| Compound | Symmetry | System | Theory | Remark | Result |
|---|---|---|---|---|---|
| sphalerite-structure AlN:(Li,Si) with 2.08 at.% Li and 4.17 at.% Si relative to all cations | - | zero stress, one Al₄₅Si₂LiN₄₈ special quasirandom structure (SQS) | DFT (PBEsol) | not checked against measurements | lattice parameter a 4.371 Å |
| amorphous Ga-Zn oxide (Ga:Zn = 2:1) | - | Ga atom (bonded to 4 O; 3.28 Å from the defect) at interstitial H (charge +1; as a hydroxyl; nearest metals Ga at 2.4 Å, Zn at 2.4 Å, Ga at 2.6 Å, Ga at 3.1 Å and Ga at 3.3 Å) | DFT (r2SCAN) | such values missed their lab check; a learned potential made the glass | ⁷¹Ga QCC (C_Q) -8.7 MHz; asymmetry parameter η of the electric field gradient tensor 0.51 |
| amorphous GeSe | - | reaction Ge-Ge + HCl → Ge-Cl + H-Ge of one molecule with one Ge-Ge bond, at one 2.5 Å bond picked as typical, with the attacked Ge bonded to 3 Se and 1 Ge, and the leaving Ge to 4 Ge at angles of 82°, 107° and 112° to the bond, at the transition state | r2SCAN+rVV10 | a learned potential made the glass; other bonds change too | q_Bader(attacked Ge) 0.92 e; leaving Ge Bader charge 0.18 e; atoms-in-molecules (AIM) net charge of the molecule's chlorine -0.55 e; AIM charge on the hydrogen atom being transferred -0.10 e |
| added bromine atom in amorphous Ti₃₇Al₂₇C₃₆ | - | in one cell, at the most stable site, with nearby atoms Al 2.54, Ti 2.54, Ti 2.72, Ti 2.75, Al 2.79, Ti 2.93, Ti 3.18 Å away | DFT (r2SCAN) | a most stable site has a host atom moved to another place, and a lower one may have been missed; a learned potential made the glass | vibrational frequency ν_min of Br (lowest of 3 modes, fixed host) 138 cm-1; median of the three bromine vibration frequencies in the frozen-host approximation 152 cm-1; highest of the three Br vibrational frequencies with host atoms fixed 194 cm-1 |
| fourth intermediate in the aqueous cleavage of the Si-O bond of SiF3-OSi(OH)3 (a cluster model of SiO2) by F⁻ | - | 4 further explicit waters, etchant at 1 mol/L, associative path; at this point: adduct | ωB97M-V/SMD//B3LYP-D4 | - | Si(central)–O(leaving) Wiberg index 0.36; charge of the central Si in Knizia's intrinsic atomic orbital scheme 1.98 e; IAO charge on the leaving O -0.85 e |
| Ga₂O₃ (amorphous) | - | H atom (neighbours Ga at 1.56 Å (which has 3 O); nearest O at 2.51 and 2.71 Å) at an O vacancy holding one H (charge 0; as H on metal; the missing O was bonded to 3 Ga; nearest metals Ga at 1.7 Å, Ga at 2.5 Å, Ga at 2.7 Å, Ga at 3.2 Å and Ga at 3.7 Å) | LAK on r2SCAN geometries | a learned potential made the glass; this form is never the stable one in HSE06 | local s spin magnetization inside the PAW sphere 0.006 electrons |
| Zn4 cluster on Co(0001) | - | most favorable adsorption geometry found, cluster unreacted with the surface | RPBE | the same calculation in r2SCAN+rVV10 missed its lab check; a larger cell may hold a lower, longer shape | energy gain per atom on clustering of isolated adatoms (positive if clustering is favorable) 0.07 eV; detachment energy of one atom to an isolated adatom 0.14 eV; excess energy per atom relative to the bulk metal -0.25 eV; average binding energy per atom of the supported cluster, free-atom reference (positive = bound) 0.99 eV; energy cost of dividing into two surface-bound clusters with 2 and 2 atoms 0.23 eV |
| oxygen vacancy (V_O) close to the interface between amorphous Al₂O₃ and amorphous InGaZnO₄ | - | 1.2 Å into the a-Al₂O₃ from interface 1 | TASK | one site in one model; the defect moves or rebonds away from this site; includes a wider rearrangement of the stack; a lower structure may be missing; the same calculation in HSE06 missed its lab check | (+2/0) charge transition level above the a-InGaZnO₄ VBM 2.41 eV |
| Si(100)-(2×1), with one OH and one H on each dimer, and every OH on the same side of the row | - | band of the Hf-O stretch of O bonded to Hf and Si (mixed with the motion of the slab's own bonds; Si-O stretch of O bonded to Hf and Si; one mode per cell) at the reacting site before the step O-H* + O-HfCl3* → (O)2HfCl2* + HCl (earlier: HfCl4 binds at O-H and loses Cl as HCl), 1.2 nm² cell | DFT (PBEsol) | not checked against measurements; rough, from few k-points | per-cell infrared absorption intensity summed over x and y in the surface plane 43 km/mol |
| a-Ga-Zn-O (cation ratio Ga:Zn = 1:1) | - | O atom (bonded to 1 Ga and 3 Zn; 3.17 Å from the defect) at an O vacancy holding two H (charge 0; as two H on metals; the missing O was bonded to 1 Ga and 2 Zn; nearest metals Ga at 1.8 Å, Zn at 2.0 Å, Zn at 2.1 Å, Zn at 2.8 Å and Zn at 3.7 Å) | HSE06 on r2SCAN geometries | such values missed their lab check; a learned potential made the glass | ¹⁷O quadrupole coupling constant (C_Q) -2.70 MHz |
| BH₃ adsorbed on Ir(111) precovered with 1.9 hfac per nm² | - | 1.61 nm² cell, hfac: hexafluoroacetylacetonate | optB88-vdW//rev-vdW-DF2 | the same calculation in rev-vdW-DF2 missed its lab check on clean surfaces | adsorption energy, with more negative values meaning stronger binding -2.44 eV |
| Hf-substituted GaAs (F-43m, Ga-site dopant fraction 6.25%, dopant concentration 1.4×10²¹ cm⁻³) | - | regularly spaced neutral dopants, constrained to the pristine r2SCAN cell, no SO coupling | LAK on r2SCAN geometries | not checked against measurements | electron–dopant coupling strength (RMS matrix element × cell volume, Δk = 1.11 Å⁻¹, 0.41 eV from the CB edge) 68 eV Å³ |
| loss of one H atom from adsorbed CH₃CH(CH₃)OH to the Mo(110) surface, leaving CH₃CH(CH₂)OH* and H*, at a fluorine precoverage of 10.7 atoms per nm² | - | A = 1.12 nm² | RPBE//rev-vdW-DF2 | the layer has a lower arrangement that the search missed; the layer rearranges into a higher form than its reference, and a lower one may exist | ETS − EIS, with the adsorbed reactant as initial state 1.66 eV; change in apparent activation energy relative to the clean surface, both measured from the gas phase 0.25 eV |
| RuAl(110) surface carrying 4.0 F atoms per nm² on its terrace | - | etch step *RuF4 + *F → RuF5(g) (the Ru is an adatom, and takes F from the terrace), cell area 1.00 nm² | rev-vdW-DF2//r2SCAN+rVV10 | not checked against measurements; its electronic state is in doubt; r2SCAN+rVV10's magnetism here may be an artefact | reaction energy to the adsorbed product in its lowest form found 1.46 eV |
| gas-phase reaction TiCpCl3 → TiCl3 + Cp | - | - | a collision-limit estimate on PBE0-D3(BJ) | not checked against measurements | log₁₀ of the upper-bound high-pressure-limit rate coefficient in s⁻¹ at 200 °C -13.3; log₁₀ of the upper-bound high-pressure-limit rate coefficient in s⁻¹ at 300 °C -7.6; log₁₀ of the upper-bound high-pressure-limit rate coefficient in s⁻¹ at 400 °C -3.6 |
| interstitial H near the interface of amorphous ZrO2 on amorphous Al2O3 | - | 5.8 Å into the amorphous ZrO2 from interface 2, bonded to 1 O at charge +1, bonded to 2 Zr at charge -1 | hybrid DFT (HSE06) | one site in one model; a metastable level; the glass itself may hold the carrier; the H stays a proton, with its electrons on the stack's own atoms; its depth differs with its charge; this method missed its lab check | (+1/0) charge transition level above the a-ZrO₂ VBM 5.04 eV; conduction band minimum of amorphous ZrO₂ minus the (+1/0) charge transition level 0.02 eV; (+1/0) charge transition level above the a-Al₂O₃ VBM 4.67 eV; conduction band minimum of amorphous Al₂O₃ minus the (+1/0) charge transition level 0.77 eV |
| a-Ga-Zn-O (cation ratio Ga:Zn = 5:1) | - | Ga atom (bonded to 5 O at 1.85 to 2.02 Å), defect-free, melt-quenched sample 4 | DFT (r2SCAN) | such values missed their lab check; a learned potential made the glass; the sign means little, as η is near 1 | ⁷¹Ga QCC (C_Q) 11.5 MHz; asymmetry parameter η of the electric field gradient tensor 0.90 |
| ordered Sc₀.₁₂₅Al₀.₈₇₅N | Cm | Ca_Sc defect, chemically ordered alloy | r2SCAN with HSE06 band edges + a polaron self-interaction correction | such peaks were too low in GaN; this method missed its lab check on levels | PL peak position for radiative electron capture by the 0 charge state 2.92 eV |
| AlH(CH₃)₂* → AlH(CH₃)* + CH₃* on Al/Ir-terminated IrAl(110) with 15.6 Ir/nm² preadsorbed | - | A = 1.02 nm² | harmonic transition-state theory on rev-vdW-DF2 | this method missed its lab check on clean surfaces' barriers; a bond is so stretched that an adsorbate may be little more than its pieces; an adsorbed state may be short-lived; further bonds break past the saddle | 300 °C reverse rate constant per site at unit coverages, log10(k/s⁻¹) 2.4 |
| alpha-GaN | - | P_N–Fe_Ga complex, charge -1, spin 2, about Cs symmetry, nucleus: N with 4 Ga at 1.95 to 1.98 Å, 2.79 Å from the atom with the most spin | hybrid DFT (HSE06) | - | site-projected net spin of p character (PAW sphere) 0.014 electrons |
| MoSi₂ | I4/mmm | Cl bound to the Si vacancy, Cl adjacent to 5 Mo and 9 Si | PBEsol on rescaled r2SCAN geometries | not checked against measurements | Eb of interstitial Cl to the vacancy (no ZPE, Eb > 0 for attraction) 6.79 eV; vacancy trap binding energy for the chlorine interstitial (attraction positive, r2SCAN ZPVE included) 6.82 eV |
| bixbyite In₂O₃ | Ia3̄ | Si_In–Ge_In complex, charge +2, C1 symmetry, local vibrational mode: the highest of 5 found about its light atoms, mainly a stretch of O-Si | PBEsol at r2SCAN's lattice | its lab check passed, but had no case like this | harmonic frequency ω 766 cm-1 |
| amorphous In-Ga-Zn oxide (In:Ga:Zn = 1:1:2) | - | O atom (bonded to 1 In and 3 Zn; 3.11 Å from the defect) at interstitial H (charge -1; as H on metal; nearest metals Zn at 1.6 Å, Zn at 1.9 Å, Ga at 2.5 Å, Zn at 2.6 Å and Ga at 3.0 Å) | LAK on r2SCAN geometries | such values missed their lab check; a learned potential made the glass; usually not the lowest form at this charge | ¹⁷O quadrupole coupling constant (C_Q) 2.91 MHz |
| acidic Ge–Si hydrolysis (cluster: GeH₃-SiH₃, model for: SiGe, etchant: aq. H₃O⁺) | - | reactants plus 3 explicit H2O, etchant conc. 1 M, direct non-adduct route | DLPNO-CCSD(T)/CBS//B3LYP-D4 plus ωB97M-V/SMD solvation | this method missed its lab check; the change with temperature is unreliable; ωB97M-V's barriers for Ge and SiGe are far above those from measured etch rates | log₁₀(k_TST/s⁻¹) per bond (80 °C, [etchant] = 1 M) -20.3; log₁₀(k_TST/s⁻¹) per bond (160 °C, [etchant] = 1 M) -15.7 |
| AlN (wurtzite), Mg content 8.33% and Ti content 8.33% of cation sites | - | (0001) epitaxial film, biaxial strain of +2%, alloy modelled by one Al₄₀Mg₄Ti₄N₄₈ SQS, spatially uniform P reversal passing through hexagonal BN-like layers | DFT-LDA | the same calculation in r2SCAN+rVV10 missed its lab check; real films switch at far lower fields | intrinsic switching field from the maximum slope of the energy path, forward 17.5 MV/cm; intrinsic coercive field from max. dE/dP along the path, backward switching 16.5 MV/cm |
| an intermediate of the gas-phase protolysis SiHCl(NH2)2 + NH3 → SiH(NH2)3 + HCl | - | singlet, whose only reacting bonds are the old H-N and the new Si-N | ωB97X-D3(BJ) | - | length of the Si–Cl bond that is cleaved in the reaction 3.22 Å; Si-Cl Mayer bond order (bond broken by the reaction) 0.12; length of the H–N bond that is cleaved in the reaction 1.10 Å; H-N Mayer bond order (bond broken by the reaction) 0.73; r(Si–N) for the bond made in the reaction 1.85 Å; Si–N Mayer BO (bond made in the reaction) 0.83 |
| TiN(100) (clean surface) | - | surface Ti atom (bonded to 5 N, and to C of the adsorbate; 0.1 Å above the adsorbate-free surface's top heavy atom) beside intact adsorbed CH3, 0.86 nm⁻² coverage | PBEsol ΔSCF on r2SCAN+rVV10 geometries | its lab check passed, but had no case like this | Ti 2p3/2 core-level shift with respect to the substrate line 0.27 eV |
| Nb | Im3̄m | freestanding [110]-oriented nanowire, 1.54 nm in diameter,, 48 atoms per unit cell, T = 300 K, transport along the wire axis | PBEsol on rescaled r2SCAN geometries | not checked against measurements; functionals differ widely on its moments; its moments gain little, and may vanish with more k-points | conductance in the ballistic limit 13.6 G₀; G_ballistic/A 0.576 ×10¹⁵ S/m²; conductance per unit cross section relative to bulk in the ballistic limit 0.301; σ/σ_bulk (same constant τ) 0.104 |
| NH2 adsorbed on fluorinated bixbyite Y2O3(111), with 9.3 F per nm² | - | coverage 0.52 per nm², intact | r2SCAN+rVV10 | not checked against measurements; one of several forms of this termination | Ead (negative values indicate attraction to the surface) -0.83 eV |
| monolayer boron phosphide on a polar monolayer of α-In2Se3-type Ga2Se3 | - | 2×2 on √3×√3 cells, rotated by 30°, the polar layer strained to fit, the polar layer's dipole towards boron phosphide, which lies on its fourfold side | rev-vdW-DF2 | not checked against measurements | valence band offset (boron phosphide's edge minus the polar layer's) -0.613 eV; valence band edge of boron phosphide relative to the vacuum below the polar layer -6.561 eV; conduction band offset (boron phosphide's edge minus the polar layer's) -0.665 eV; conduction band edge of boron phosphide relative to the vacuum below the polar layer -5.658 eV |
| gaseous TiCl(OMe)2 | - | name: chlorodimethoxotitanium | binary-encounter-Bethe (BEB) theory on Hartree-Fock orbitals with an ωB97M-V threshold | not checked against measurements | electron collisional ionisation rate coefficient in a Maxwellian plasma with kT_e = 2 eV 3e-16 m³/s; electron collisional ionisation rate coefficient in a Maxwellian plasma with kT_e = 3 eV 2.4e-15 m³/s; electron collisional ionisation rate coefficient in a Maxwellian plasma with kT_e = 5 eV 1.7e-14 m³/s; electron collisional ionisation rate coefficient in a Maxwellian plasma with kT_e = 10 eV 9.3e-14 m³/s |
| (101) face of α-cristobalite (SiO₂) bearing 4.9 single silanols (≡Si–OH) per square nanometre | - | reaction O-AlMe(OiPr)* + NH3 → O-AlMe(NH2)* + iPrOH (co-reactant's ligand exchange; following O-H* + AlMe2(OiPr) → O-AlMe(OiPr)* + CH4; the grafted Al is bonded to one O and one OH of the surface), simulation cell of area 1.63 nm² | r2SCAN+rVV10 | charges from the smooth valence density | AIM charge of the reacting Al atom in the transition structure 2.41 e; AIM charge of the reacting N atom in the transition structure -1.55 e |